Calculated properties

formula; symmetry; theory; remark; result
CaV4O8; C2/m; r2SCAN+U; -; "minimum V–O interatomic distance 1.77 Å; minimum Ca–O interatomic distance 2.38 Å"
NaBa2PuO6; Fm-3m; r2SCAN+U; -; "E_hull 12 meV atom⁻¹; mass per unit volume 6.84 g/cm³"
Rb3Bi3USe8; R-3m; r2SCAN+rVV10; -; "m_n* parallel to the (001) plane 7.4 m_e; c-axis electron effective mass 19 m_e"
Zr₈ON₂; No. 12; DFT (r2SCAN); -; "unscreened intraband plasma energy 2.46 eV; smallest eigenvalue of the unscreened plasma frequency tensor 2.30 eV; first (lowest) plasmon energy 16.50 eV; total solar absorptance of an opaque surface 46 %; luminous transmittance of a 10 nm thick film 24 %; width of the hyperbolic region 0.00 eV"
NpLa₂Cs₃S₆; No. 12; r2SCAN+rVV10; -; abs(m_spin) on Np (SOC) 3.50 Bohr magnetons
FeLiRb₂H₆; No. 164; r2SCAN shifted to the HSE06 gap; -; "static refractive index n(0) 1.66; ion-clamped dielectric constant 2.76; refractive index at a wavelength of 589 nm 1.69; Δn (long-wavelength limit) 0.040; birefringence at a wavelength of 589 nm 0.047; Abbe number V_d 34"
PaVP₂O₈; No. 164; r2SCAN+U; -; "minimum P–O interatomic distance 1.53 Å; minimum V–O interatomic distance 2.10 Å; minimum Pa–O interatomic distance 2.42 Å"
Sn₃Pd₄MgSr₂; No. 115; DFT (r2SCAN); -; "interband part of Im ε(ω) at a photon energy of 3 eV 6.7; interband part of Im ε(ω) at a photon energy of 5 eV 5.4"
TaUO₅; No. 17; r2SCAN+U; -; "E_hull 20 meV atom⁻¹; mass per unit volume 8.41 g/cm³"
TlFe2PdCl8; C2/m; r2SCAN+U+rVV10 shifted to the HSE06 gap; -; "refractive index n_b at 589 nm 0.26; refractive index n for 589 nm light polarised at 28° to the c axis 2.12; real part of the refractive index at 589 nm with the electric field 50° off the a axis 2.34"
Sn₂GaIn₂; No. 12; DFT (r2SCAN); -; "reflectance (λ = 450 nm) 89 %; reflectance (λ = 550 nm) 88 %; reflectance (λ = 633 nm) 89 %; reflectance (λ = 650 nm) 89 %"
CuYSrTeSe₂; No. 63; r2SCAN+rVV10; elastically unstable; "11 component of the elastic stiffness tensor in Voigt notation 117 GPa; 12 component of the elastic stiffness tensor in Voigt notation 30.5 GPa; 13 component of the elastic stiffness tensor in Voigt notation 14.5 GPa; 22 component of the elastic stiffness tensor in Voigt notation 62.9 GPa; 23 component of the elastic stiffness tensor in Voigt notation 24.6 GPa; 33 component of the elastic stiffness tensor in Voigt notation 87.1 GPa"
Pt₂Te₃; No. 166; r2SCAN+rVV10; -; "average partial charge on platinum by Bader partitioning -0.41 e; average partial charge on tellurium by Bader partitioning 0.28 e"
HoS (holmium monosulfide); No. 225; DFT (r2SCAN); -; "G-modulus 49.9 GPa; Young's modulus (Y) 130 GPa; Poisson coefficient 0.30; mass per unit volume 7.99 g/cm³; bulk modulus under hydrostatic loading 108 GPa; universal anisotropy index A^U 3.4"
MgBaS₂; No. 62; r2SCAN+rVV10; -; "Mg quadrupolar coupling constant C_Q (absolute value) 4.54 MHz; highest zero-field quadrupole resonance frequency of the Mg nuclei 1.36 MHz"
NbKI₃Cl₃; No. 160; r2SCAN+rVV10 shifted to the HSE06 gap; -; "refractive index perpendicular to the c axis at 589 nm 1.53; index of refraction along c at a wavelength of 589 nm 2.79"
Ti₄MgSe₈; No. 12; DFT (r2SCAN); -; "occupation n_3d per Ti atom 2.7; barycentre of the filled part of the Ti 3d band referenced to the Fermi energy -2.96 eV; occupation n_4p per Se atom 4.7; barycentre of the filled part of the Se 4p band referenced to the Fermi energy -3.40 eV"
ferruccite (sodium tetrafluoroborate); No. 63; DFT (r2SCAN); -; "occupation n_2p per B atom 0.8; barycentre of the filled part of the B 2p band referenced to the valence band edge E_v -4.13 eV; occupation n_2p per F atom 5.6; barycentre of the filled part of the F 2p band referenced to the valence band edge E_v -1.86 eV"
Ca(AsF₆)₂ (calcium hexafluoroarsenate); No. 115; r2SCAN+rVV10; -; "density of states effective mass for electrons 0.83 m_e; effective conduction band density of states (300 K) 1.9e+19 per cm³; energy separation between the two lowest conduction bands 1.05 eV; effective mass of holes 6.1 m_e; density of states effective mass of holes 7.6 m_e; VB effective density of states at room temperature 5.3e+20 per cm³"
VNpRbO₆; No. 5; r2SCAN+U; -; volume magnetization μ_0M 0.069 T
CrCdCs₂S₄; No. 70; r2SCAN+rVV10; -; computed E_g (direct) 1.29 eV
Sr2CaRh; Cmcm; r2SCAN+rVV10; metallic, and in good metals electrons carry most of the heat; "B/G ratio 1.81; longitudinal sound velocity 3.21 km/s; shear-wave speed c_s 1.81 km/s; v_m 2.01 km/s; T_D 184 K; glass limit of κ_lat 0.36 W/(m·K)"
CsGeSbBr₆; No. 149; hybrid DFT (HSE06); -; "computed E_g (direct) 3.53 eV; computed fundamental gap including spin–orbit effects 3.33 eV; computed direct gap E_g,dir with spin-orbit coupling included 3.39 eV"
C13H17BCl2N2; Cc; r2SCAN+rVV10; -; incompressibility 11 GPa